First-principles data

We ran HSE06 on r2SCAN geometries on an O atom (bonded to 2 Ga and 1 Zn; 3.35 Å from the defect) at an O vacancy (charge 0; the missing O was bonded to 2 Ga and 1 Zn; nearest metals Ga at 1.5 Å, Ga at 1.6 Å, Zn at 2.4 Å, Zn at 3.1 Å and Ga at 3.2 Å) in amorphous Ga-Zn mixed oxide with a molar Ga-to-Zn ratio of 2:1 (remark: such values missed their lab check; a learned potential made the glass; the sign means little, as η is near 1) and found that its quadrupole coupling C_Q of ¹⁷O is 5.60 MHz.
We ran rev-vdW-DF2 on the reaction HCOOH* → CHOH* + O* on Ir(211) precovered with 12.8 F per nm² (1.09 nm² cell) (remark: not checked against measurements; the layer rearranges into a higher form than its reference, and a lower one may exist) and found that its reaction energy (each species adsorbed separately) is 0.57 eV.
When tetragonal (P4mm) PbTiO3(001) sandwiched between short-circuited Pt(001) electrodes (17 cation planes thick, ending in PbO, fcc Pt strained to fit the film, abrupt single-domain model, with Ba in place of all the outermost cations at its top interface) is calculated with r2SCAN+rVV10 (remark: not checked against measurements; carriers spilled into the film in r2SCAN+rVV10, so barriers and fields reflect a pinned band edge, not the interface), the difference between the polarities in the two interfaces' mean electron barrier (polarized up minus down) is -0.70 eV and the voltage on the top electrode that makes both polarities equally stable (to first order) is -0.03 V.
When interstitial oxygen near the interface between SiO2 and Si(001) (0.4 Å into the Si from interface 1, bonded to 2 Si at charge +2, bonded to 2 Si at charge -2) is calculated with TASK (remark: one site in one model; includes a wider rearrangement of the stack; its rebonding leaves an atom further out short of a bond; the defect moves or rebonds away from this site; the same calculation in HSE06 missed its lab check), the effective correlation energy U (charge -1) is -1.96 eV.
When near-interface In_Si in the Si3N4/Si(001) system (3.9 Å into the Si from interface 1) is calculated with HISS (remark: one site in one model; the same calculation in HSE06 missed its lab check), the transition level above valence band of Si (+1/-1) is 0.46 eV.
When the formation of SiH(CH3)2(N(CH3)2) and GeH3CH3 by gas-phase ligand metathesis of Si(CH3)3(N(CH3)2) with GeH4 is calculated with PW6B95-D3(BJ)//ωB97X-D3(BJ) (remark: not checked against measurements), the activation enthalpy at 298 K (from separated reactants, singlet path) is 302.9 kJ/mol.
We ran r2SCAN+rVV10//rev-vdW-DF2 on the reaction Rh(EtCp)(chd)(g) + 69/4 O2(g) → Rh(s) + 13 CO2(g) + 17/2 H2O(g) (chd: 1,3-cyclohexadiene) (remark: this method missed its lab check, putting depositions too far uphill) and found that its electronic reaction energy is -70.88 eV, its reaction free energy with each gas at 1 bar (200 °C) is -72.42 eV, its reaction free energy with each gas at 1 bar (300 °C) is -72.83 eV and its reaction free energy with each gas at 1 bar (400 °C) is -73.25 eV.
When the noncentrosymmetric orthorhombic Pca2₁ polymorph of ZrO2 ((101) film at -2% biaxial strain, lowest unconstrained path found for polarization reversal in 32 formula units) is calculated with PBEsol (remark: not checked against measurements), the switching barrier is 41.6 meV per formula unit.
When the cleavage of the Zr–O bond by aqueous OH⁻ in the Zr(OH)3-OZr(OH)3 cluster model of ZrO2 (1 further explicit water, etchant at 1 mol/L, hydrolysis) is calculated with ωB97M-V/SMD//B3LYP-D4 (remark: this method missed its lab check; includes the metal's uptake of water; the metal may hold too few waters; with so few waters the separated reactants lie too high, so the etchant seems too reactive; forms with a further bridge, which can be much lower, were left out), the electronic energy of the reactant complex relative to the separated reactants is -153.4 kJ/mol, the electronic energy of the transition state relative to the separated reactants (Zr-O breaks) is -105.8 kJ/mol and the electronic energy of the product complex relative to the separated reactants is -105.5 kJ/mol.
When H_i in hexagonal BN (net spin 1 μB at charge 0 and 0 μB at charge -1) is calculated with DD-r2SCAN (remark: one charge is never the lowest (negative U); such values missed their lab check), the relaxation energy (charge 0, from the geometry of charge -1) is 0.93 eV, the Huang Rhys factor (charge 0, from the geometry of charge -1) is 16, the effective phonon energy (charge 0, along the 0/-1 configuration coordinate) is 53 meV, the relaxation energy (charge -1, from the geometry of charge 0) is 1.31 eV, the Huang Rhys factor (charge -1, from the geometry of charge 0) is 18 and the effective phonon energy (charge -1, along the 0/-1 configuration coordinate) is 70 meV.
When Cd migration by the vacancy mechanism in NbC [Fm-3m] (on C's site, paired with a vacancy of C, rich limits set by the pure elements or spontaneous vacancies, ignoring other compounds) is calculated with r²SCAN (remark: this method missed its lab check; diffusion in real samples may be far faster), the activation energy of diffusion with equilibrium vacancies (Nb-rich) is 2.97 eV and the activation energy of diffusion with equilibrium vacancies (C-rich) is 3.03 eV.
When the C_Al-F_O associate in alpha-Al2O3 [#167] (charge +1, spin 1/2, about C1 symmetry, nucleus: O with 1 C at 1.39 Å and 3 Al at 1.97 to 2.16 Å, 1.39 Å from the atom with the most spin) is calculated with HSE06, the net p spin on the atom (in its PAW sphere) is 0.042 electrons.
We ran rev-vdW-DF2 on Al(C2H5)3 adsorbed on Al/Sc-terminated Al3Sc(111) precovered with 2.5 (MeCp) per nm² (2.03 nm² cell) (remark: this method missed its lab check on clean surfaces; the surface itself rearranges; may include a further rebuilding of the surface; the clean surface's cell may differ in width; it binds differently on the clean surface) and found that its change in adsorption energy from the clean surface (positive if weaker) is 0.56 eV.
When an H atom (of a hydroxyl; nearest O at 1.022 and 1.58 Å; its O has In at 2.11 Å (which has 6 O), In at 2.24 Å (6 O), In at 2.40 Å (5 O)) at interstitial H (charge -1; as a hydroxyl; nearest metals In at 2.4 Å, In at 2.5 Å, In at 2.7 Å, In at 2.9 Å and In at 2.9 Å) in In2O3 in the amorphous phase is calculated with LAK on r2SCAN geometries (remark: such values missed their lab check, which had only other elements; a learned potential made the glass; it may ionize in a larger cell; metals trap two of the electrons, and in HSE06 such forms are almost never as stable as charge +1; includes a lasting rearrangement of the glass), the quadrupole coupling C_Q of ²H is 0.142 MHz and the field-gradient asymmetry η is 0.16.
We ran PBEsol on perovskite-type CaTiO3 with 2 Gd and 1 vacancy, both on the Ca sublattice, per 8 formula units (lowest arrangement found, stress-free, space group Pm, pseudocubic axes a ≤ b ≤ c, single domain at 0 K and fixed strain) (remark: the same calculation in r2SCAN+rVV10 missed its lab check; the perovskite cell's tilts and polarity may come from its cation order; the cell is polar, so this may be a frozen ferroelectric's response; r2SCAN+rVV10 overestimates undoped CaTiO3's permittivity) and found that its mean static permittivity is 92.7, its static permittivity along a is 111, its static permittivity along b is 109 and its static permittivity along c is 58.2.
When the SiH2(GeH3)-GeH3 + H2O2 reaction in water (Si–Ge bond oxidation, cluster model of SiGe) (6 further explicit waters, etchant at 1 mol/L, multistep oxidation) is calculated with PBE0-D3(BJ)/SMD//B3LYP-D4 (remark: this method missed its lab check; ωB97M-V's barriers for Ge and SiGe are far above those from measured etch rates), the Gibbs energy barrier at 25 °C (largest rise from the reactants or any minimum reached first) is 109.0 kJ/mol and the log10 of the Eyring rate per bond in s⁻¹ (25 °C, 1 mol/L of etchant) is -6.3.
We ran ωB97M-V/SMD//B3LYP-D4 on the aqueous reaction H15FSi10 (SMILES F[SiH]1[SiH]2[SiH2][SiH]3[SiH2][SiH]([SiH2]2)[SiH2][SiH]1[SiH2]3) + S(O)2(OH)(OOH) → H15FOSi10 (SMILES F[SiH]1O[SiH]2[SiH2][SiH]3[SiH2][SiH]([SiH2]2)[SiH2][SiH]1[SiH2]3) + H2SO4 (undissociated molecules at 1 mol/L in pure water, no explicit solvent) (remark: checked against only a few measurements) and found that its Gibbs energy of reaction at 25 °C is -522.4 kJ/mol and its electronic energy of reaction is -526.7 kJ/mol.
When tetragonal (P42/nmc) HfO2 co-doped with 6.25 at.% Al and 6.25 at.% Nb (cation basis) (clamped to the polar phase's (001) plane at +2% biaxial strain, in its own lowest orientation, one quasi-random Hf28Al2Nb2O64 cell) is calculated with LDA (remark: the same calculation in r2SCAN+rVV10 missed its lab check; the tetragonal cell is distorted, and is tetragonal only on average), the energy relative to the monoclinic film is 97.3 meV per formula unit.
When randomly distributed substitutional Sb on Si sites in CoSi2 [#225] (2.9 per 100 lattice sites, or 4% of the Si sites) is calculated with r2SCAN on PBEsol geometries, the density of states at the Fermi level is 0.28 states/(eV atom).
When BP:S (F-43m, [S] = 2.7×10²¹ cm⁻³, 6.25% of the P sublattice) (periodic array of neutral dopants, at the undoped r2SCAN lattice, no spin-orbit coupling) is calculated with TASK on r2SCAN geometries (remark: not checked against measurements), the shift of the valence band edge on doping (aligned at the host's cores) is -0.174 eV, the spectral weight kept by the valence band edge is 98 %, the share of the valence band edge on S is 2.5 %, the shift of the conduction band edge on doping (aligned at the host's cores) is -0.161 eV, the spectral weight kept by the conduction band edge is 98 % and the share of the conduction band edge on S is 6.3 %.
When S-doped wurtzite Zn0.67Mg0.33O (8.33% anion substitution) (stress-free, one quasi-random Zn32Mg16O44S4 cell) is calculated with r2SCAN+rVV10 (remark: not checked against measurements), the electromechanical coupling kt² is 11.4 %.
We ran r2SCAN on r2SCAN+rVV10 geometries on the reaction La-O + HBr → La-Br + H-O of one molecule with one La-O bond in La2O3 glass (at one 2.53 Å bond picked for a low transition state, with the attacked La bonded to 6 O, and the leaving O to 4 La at angles of 98°, 106° and 139° to the bond) (remark: the same calculation in r2SCAN+rVV10 missed its lab check on reaction energies; a learned potential made the glass; other bonds change too; the search is unsure in glasses with a metal; the molecule falls apart with no barrier; the attacked bond doesn't fully break; includes a lasting rearrangement of the glass) and found that its reaction energy (from the free gas and the empty glass, negative if favourable) is -2.25 eV.
We ran r2SCAN with HSE06 band edges on Y_Ga in ordered Ga0.25Al0.75P [#215] (an ordered alloy, with the pure elements as reservoirs) (remark: not converged with the cell's size; not checked against measurements) and found that its formation energy with Fermi level in mid gap is -0.48 eV and its most stable charge with Fermi level in mid gap is 0.00 e.
When B on Ga's site next to Ga on As's site in zinc-blende GaAs [F-43m] (charge +1, spin 1/2, about Cs symmetry, nucleus: Ga with 4 As at 2.45 to 2.47 Å, 6.24 Å from the atom with the most spin, mean of 2 alike) is calculated with DD-PBE0 on HSE06 geometries (remark: probably depends on the cell's size), the net spin on the atom (in its Voronoi cell) is 0.018 electrons.
We ran r²SCAN on the Cl_C-H_i associate in 4H-SiC [#186] (on the hexagonal site of C, net spin 1 μB at charge +1 and 0 μB at charge 0, in a metastable form at charge +1) (remark: depends on the cell's size; from an extrapolated curve; such barriers missed their lab check, and real ones can be far lower) and found that its classical capture barrier from the configuration-coordinate curves (hole capture at charge 0) is 1.40 eV.
When MoO2Cl2 on fluorinated anatase TiO2(001) (4.7 terminal F/nm²) (coverage 0.78 per nm², intact) is calculated with rev-vdW-DF2//r2SCAN+rVV10 (remark: not checked against measurements; the real surface's reconstruction is left out), the adsorption energy (negative if bound) is -1.05 eV.
We ran r2SCAN+rVV10 on rescaled r2SCAN geometries on interstitial O diffusion in NbB2 [#191] (remark: not checked against measurements; the real crystal is probably full of vacancies, unlike this ideal one) and found that its migration barrier for diffusion within the (001) plane (without zero-point energy) is 0.94 eV and its migration barrier for diffusion within the (001) plane (with zero-point energy from r2SCAN) is 0.90 eV.
When Ge diffusion along the Σ11 (113)[1-10] symmetric tilt grain boundary in fcc Cu is calculated with PBEsol (remark: the same calculation in r2SCAN missed its lab check), the segregation energy from its most stable site in bulk Cu (negative if bound) is -0.15 eV.
When an O atom (neighbours Ga at 1.98 Å (which has 5 O), Zn at 2.04 Å (4 O), In at 2.11 Å (5 O), Ga at 2.21 Å (5 O)) in amorphous oxide with a metal composition of In:Ga:Zn = 2:3:1 (defect-free, quenched sample 7, rearranged to a lower form, 1 eV broadening, energy scale calibrated to ZnO's measured peak) is calculated with r2SCAN with a full core hole (remark: such values missed their lab check; a learned potential made the glass), the onset of the O K-edge absorption (where the cross-section reaches 0.25 Mb) is 531.80 eV, the centroid of the O K-edge absorption (over 528 to 548 eV) is 538.66 eV, the peak energy of the O K-edge absorption (1st of 3 peaks) is 534.0 eV, the peak energy of the O K-edge absorption (2nd of 3 peaks) is 537.8 eV and the peak energy of the O K-edge absorption (3rd of 3 peaks) is 539.5 eV.
When an ordered monolayer of the thiol C11H25NS (R-SH → RS* + ½ H2, R = 11-aminoundecyl) on clean Ag(111) (4.63 molecules per nm², 1 per cell) is calculated with rev-vdW-DF2 (remark: this kind of calculation missed its lab check; without the metal adatoms that real thiolates bind; such changes were mostly too negative), the change in work function on coating is -1.07 eV.
We ran r2SCAN+rVV10 on a C atom (in CO; bonded to O, and to N and Si of the surface) of reacted CO (turned into CH2NO (with NH2 from the slab, on Si)) on amorphous Si2N2O (NH2: 1.7 nm⁻², OH: 3.4 nm⁻², NH: 3.4 nm⁻²) (coverage 0.85 per nm²) (remark: one small patch, and a learned potential made the glass; the surface is metastable, as it has a lower form; other products may be lower) and found that its bond length C-O is 1.23 Å, its bond length C-N (to the surface) is 1.36 Å, its bond length C-Si (to the surface) is 1.91 Å and its height above the adsorbate-free surface's top heavy atom is 0.1 Å.
When (Mg, Ti) co-doped layered hexagonal GaN with 8.33% Mg and 8.33% Ti on the cation sites, layers held flat (clamped to the wurtzite phase's (0001) plane at +2% biaxial strain, one quasi-random Ga40Mg4Ti4N48 cell) is calculated with LDA (remark: not checked against measurements), the energy relative to the wurtzite film is 347.9 meV per formula unit.